{"formula": "ScZrBi", "sg": "P4/nmm", "xc": "DFT-r2SCAN", "volume [Å³/atom]": 24}